Compound & Space group & System & Theory & Remark & Result \\
\hline
silicon-I & - & point defect Al$_{i}$, charge +1, atom: Si with 4 Si at 2.36 to 2.42 Å and 1 Al at 2.48 Å, 2.5 Å from the defect & HSE06 ΔSCF on r2SCAN geometries & such values missed their lab check; one k-point can split like atoms by about 0.3 eV; the frozen core may make Si's shifts 10 to 20% too large & core-level Si 2p binding-energy shift (relative to the perfect crystal) 0.66 eV \\
clean m-HfO$_{2}$(001) & - & etch step *HfF2 + HF(g) → *HfF2-F + H (on 1 O) (HF splitting its H-F bond; once the site has reacted with 2 HF), simulation cell with a 1.06 nm² cross-section parallel to the surface & RPBE//r2SCAN+rVV10 & not checked against measurements; a barrierless path may exist; a higher saddle may lie on the way; a lower path may exist; the saddle covers only a later part of the step; the saddle may be that of another motion; the surface is metastable, as it has a lower form & activation barrier (from the adsorbed state) 0.14 eV; transition-state energy (relative to the separated reactants) 0.08 eV \\
SiCl$_{3}$CH$_{3}$* on Si-terminated NbSi$_{2}$(10$\bar{1}$2) & - & - & detailed balance with unit sticking on r2SCAN+rVV10//rev-vdW-DF2 & the same calculation in rev-vdW-DF2 missed its lab check on binding energies & log10 of the desorption rate constant in s⁻¹ (200 °C) 12.1; log10 of the desorption rate constant in s⁻¹ (300 °C) 12.7; log10 of the desorption rate constant in s⁻¹ (400 °C) 13.1 \\
reaction cyclo[CCHCHCHCH]* → cyclo[CCCHCHCH]* + H* on Al-terminated γ-TiAl(110) & - & - & r2SCAN+rVV10//rev-vdW-DF2 & not checked against measurements; the slab's lower magnetic state isn't used & reaction energy (each species adsorbed separately) -1.14 eV \\
zinc blende GeSi & F$\bar{4}$3m & point defect Ru$_{Ge}$, ordered cell, neutral defect density 1e20 cm⁻³ & r2SCAN + T-matrix and Boltzmann transport & this method missed its lab check; the real, disordered material conducts heat much less well & lattice thermal conductivity at 300 K (free paths limited by boundaries to 20 nm) 8.73 W/(m K); lattice thermal conductivity at 300 K (free paths limited by boundaries to 100 nm) 20.6 W/(m K); lattice thermal conductivity at 300 K (free paths limited by boundaries to 1000 nm) 46.0 W/(m K) \\
2-atom Ru cluster supported on α-cristobalite SiO$_{2}$(101) with a single-silanol density of 4.9 nm⁻² & - & most stable configuration found, no reaction with the surface & r2SCAN+rVV10 & this method missed its lab check; rests on an intact structure that is metastable against reacting with the surface & energy per atom relative to the bulk metal 4.63 eV; binding energy per atom against free atoms (positive if bound) 2.04 eV \\
bare Si(001)-2×1 surface & - & reaction As (adatom) + Si (top layer) → As (top layer) + Si (adatom) (incorporation of an adatom), cell cross-section 2.36 nm² parallel to the surface & r2SCAN+rVV10 & not checked against measurements & incorporation energy (negative if favourable) -0.40 eV \\
clean Si0.75Ge0.25(001)-2×1 & - & band of the rock of SiH2 bonded to two Si (mixed with the wag of H bonded to two Si; motion of the slab's own bonds; the higher in wavenumber of 2 such; one mode per cell) at the reacting site after the step Si2H6(g) → Si2H5* + H* (at the two atoms of one dimer (bare Si and bare Si)), 2.4 nm² cell & GGA-PBEsol & the product may have lower forms & harmonic wavenumber 462 cm-1 \\
4H-silicon carbide & - & point defect Li$_{C}$, 4H polytype, C k site, charge state -1, off-site Li resembling an interstitial-vacancy pair, free-carrier scattering neglected, directionally averaged & HSE06 (partly with r2SCAN force constants) + T-matrix and Boltzmann transport & the same calculation in r2SCAN missed its lab check on dopants that give free carriers; the defect's scattering is probably a little low; rough, as it's largely extrapolated to long waves; from a small supercell, whose images affect the defect strongly & lattice thermal conductivity at 300 K (1e21 defects/cm³) 85.2 W/(m K) \\
diamond-cubic germanium & Fd$\bar{3}$m & point defect Sn$_{Ge}$, N$_{defect}$ = 1E+20 cm-3, zero defect charge & HSE06 (partly with r2SCAN force constants) + T-matrix and Boltzmann transport & the same calculation in r2SCAN missed its lab check & reduction of the lattice thermal conductivity at 300 K 20 %; added thermal resistivity at 300 K 3.7 m K/kW \\
bixbyite In2O3 & Ia-3 & N on O's site, charge +3, 2 unpaired electrons, N relaxed off the site, no free-carrier scattering, 1e20 defects/cm³ & PBEsol (partly with r2SCAN force constants) + T-matrix and Boltzmann transport & the same calculation in r2SCAN missed its lab check on dopants that give free carriers; the defect's scattering is probably a little low; leaves out scattering by the defect's spin or reorientation; rough, as an atom is too loosely held to be harmonic & lattice thermal conductivity at 300 K (with only the defect's force-constant change) 7.47 W/(m K) \\
polar orthorhombic ZrO$_{2}$ (space group 29) with a cation-site Ti fraction of 6.25% & - & epitaxially strained to the (111) plane of the polar phase at -1% biaxial strain, in its own lowest-energy orientation, single Zr$_{30}$Ti$_{2}$O$_{64}$ SQS & GGA-PBEsol & not checked against measurements & calculated band gap (counting any defect levels) 3.06 eV \\
dissociative step NiCl → Ni + Cl with all species adsorbed on Ni/Si-terminated NiSi(111) & - & - & harmonic transition-state theory on optB88-vdW//rev-vdW-DF2 & the same calculation in rev-vdW-DF2 missed its lab check on barriers; the saddle has no imaginary mode on a rigid slab; the surface itself rearranges; the barrier may be too low, as DFT didn't follow the whole path & log10 of the forward rate constant in s⁻¹ (200 °C) 6.0; log10 of the forward rate constant in s⁻¹ (300 °C) 7.2; log10 of the forward rate constant in s⁻¹ (400 °C) 8.0; log10 of the backward rate constant in s⁻¹ (300 °C, per site at unit coverages) 5.5 \\
dissociation of adsorbed CH$_{3}$CH$_{2}$CH$_{2}$CH$_{3}$ into adsorbed CH$_{3}$CH$_{2}$CH$_{2}$CH$_{2}$ and H on the Al/Rh-terminated RhAl(110) surface & - & - & harmonic transition-state theory on rev-vdW-DF2 & this method missed its lab check on barriers & log10 of the forward rate constant in s⁻¹ (200 °C) 4.4; log10 of the forward rate constant in s⁻¹ (300 °C) 5.8; log10 of the forward rate constant in s⁻¹ (400 °C) 6.8; log10 of the backward rate constant in s⁻¹ (300 °C, per site at unit coverages) 8.0; log10 of the reaction probability per collision from the gas (300 °C) -5.8 \\
gaseous SnMe3(SiCl3) & - & name: trimethyl(trichlorosilyl)tin & ωB97X-D3(BJ) & - & Sn-C distance (center to ligand) 2.130 Å; Sn-Si distance 2.529 Å; C-Sn-C angle 111 degrees; C-Sn-Si angle 108 degrees \\
the gas-phase ion-pair formation e⁻ + In(dmae) → In⁺ + dmae⁻ + e⁻ & - & dmae: 2-dimethylaminoethoxo & ωB97M-V//ωB97X-D3(BJ) & not checked against measurements & thermochemical threshold energy at 0 K 7.82 eV \\
the reaction CH2C(O)CHCO* → CH2C(CH)O* + CO* on Ru(0001) & - & - & rev-vdW-DF2 & - & C-C distance in the transition state (breaking bond) 1.64 Å; magnitude of the transition state's imaginary frequency (rigid slab) 149 cm-1; net Bader charge on the adsorbate in the transition state -0.90 e; zero-point correction to the forward barrier -0.08 eV \\
bare Mo(110) & - & ordered monolayer of the thiol C12H10S (R-SH → RS* + ½ H2, R = biphenyl-4-yl), 4.77 molecules per nm², 2 per cell & r2SCAN+rVV10 on rev-vdW-DF2 geometries & this kind of calculation missed its lab check; such changes were mostly too negative & change in work function on coating -1.71 eV \\
the gas-phase reaction GaH2Br → GaHBr + H & - & - & ωB97M-V//PBE0-D3(BJ) & not checked against measurements & bond dissociation enthalpy at 298 K 324.5 kJ/mol; Gibbs energy of reaction at 298 K and 1 bar 289 kJ/mol; Gibbs energy of reaction at 500 K and 1 bar 263 kJ/mol; Gibbs energy of reaction at 700 K and 1 bar 238 kJ/mol \\
a-InGaZnO (In:Ga:Zn = 2:1:1) & - & Zn atom (neighbours O at 1.89, 1.96, 2.03 and 2.20 Å; nearest metal Zn at 2.76 Å), pristine structure from quench run 4 & HSE06 ΔSCF on r2SCAN geometries & not checked against measurements; a learned potential made the glass & core-level Zn 2p binding-energy shift (relative to its element's mean in the defect-free film) 0.08 eV \\
wurtzite gallium nitride & P6$_{3}$mc & point defect Ca$_{Ga}$, defect charge -1, conc. 1E20 cm-3, w/o free-carrier scattering, directional avg. & r2SCAN + T-matrix and Boltzmann transport & this method missed its lab check on dopants that give free carriers; the defect's scattering is probably a little low & lattice thermal conductivity at 200 K 186 W/(m K); lattice thermal conductivity at 400 K 105 W/(m K); lattice thermal conductivity at 600 K 75.1 W/(m K) \\
bare (0001) surface of α-Al$_{2}$O$_{3}$ & - & F atom (bonded to Al of the surface; one of 2 alike) of reacted SiF2 (split into Si (on O) and 2 × F (on Al)), coverage = 0.73/nm2 & HSE06 ΔSCF on r2SCAN+rVV10 geometries & not checked against measurements; other products may be lower & core-level F 1s binding-energy shift (relative to F bonded to Si in gaseous SiF2) -4.30 eV \\
Al at the Cu site of the metastable Σ5 (310)[001] symmetric tilt boundary in θ-phase CuAl$_{2}$ & - & areal concentration: one antisite defect in every 0.91 nm² & RPBE & not checked against measurements & Rice-Wang change in the work of separation per antisite atom (negative if embrittling) (antisite atom at its most stable site on either fracture surface) -0.51 eV \\
a 5-layer stack of WS2 in AbA BaB AcA BaB AbA stacking & - & sites lettered from the bottom, anions in capitals & HSE06 on r2SCAN+rVV10 geometries & not checked against measurements & valence band maximum relative to the vacuum above (at Γ) -5.504 eV; share of the valence band maximum on layer 1 from the bottom 4 %; share of the valence band maximum on layer 2 from the bottom 24 %; share of the valence band maximum on layer 3 from the bottom 42 %; share of the valence band maximum on layer 4 from the bottom 24 %; share of the valence band maximum on layer 5 from the bottom 4 % \\